Calculated properties

MnScAs in P-62m, double counting: fixed, kelvin: 600; PBEsol+DMFT at 600 K with a fixed double counting, paramagnetic; PM-state E_gap (DMFT) 0.0 eV; largest long-time local moment (z component, paramagnetic DMFT) 2.8 Bohr magnetons; maximum DMFT instantaneous local moment √⟨m_z²⟩ 3.14 Bohr magnetons